Simulation summary

bixbyite In₂O₃, point defect Mg(In), indium site of C2 point symmetry, defect with charge +1 e; HSE06; on-site spring constant k_min of magnesium in the most compliant direction 7.4 eV/Å²; on-site force constant of Mg along the intermediate principal axis 11.3 eV/Å²; on-site force constant of Mg along the stiffest direction 12.2 eV/Å²